{"compound": "ordered InP0.4As0.4Sb0.2 (010)", "space_group": "#8", "system": "4.3 Å film", "method": "PBEsol+D3", "E_vac − E_CBM [eV]": 3.4}
{"compound": "FeCoAl2", "space_group": "#51", "system": "gallium substitutional on aluminum (Ga_Al) (next to 2 Co and 6 Fe), 1 in 16", "method": "vdW-DF2", "remark": "doubtful: it includes the strain energy of another functional's geometry", "substitution energy E_sub [eV]": 0.9}
{"compound": "Li3NbO4", "space_group": "I-43m", "system": "P substituting for O (next to 3 Li and 3 Nb), 1 in 16", "method": "mTASK", "calculated largest E_g near the Fermi energy [eV]": 1.955, "calculated ε(lowest unoccupied) − ε(highest occupied) [eV]": 0.990}
{"compound": "double perovskite MgNd2TiO6", "method": "MS0", "magnetization M [μ_B/atom]": 0.6}